DFT results

AlLaSr2O5 (P21/c); r²SCAN+U, at the excited state's structure; depth of the Ce³⁺ 5d level below the conduction band minimum 0.61 eV
LaOBr (P4/nmm); r²SCAN+U, at the excited state's structure; depth of the Ce³⁺ 5d level below the conduction band minimum 0.31 eV